Within r2SCAN+rVV10, a surface N atom (bonded to 5 Ti, and to N of the adsorbate; level with the adsorbate-free surface's top heavy atom) beside reacted NF3 (split into N (on N and Ti) and 3 × F (on Ti)) on pristine TiN(100) (coverage 0.86 per nm²) (remark: other products may be lower) is found to have a shortest N–Ti bond of 2.12 angstrom, a max. N-Ti bond distance of 2.20 angstrom and a N–N bond length to the adsorbate of 1.40 angstrom.